DFT results

Compound	Space group	Theory	Volume [Å³ per atom]
WNiP2	P63/mmc	r²SCAN	13.4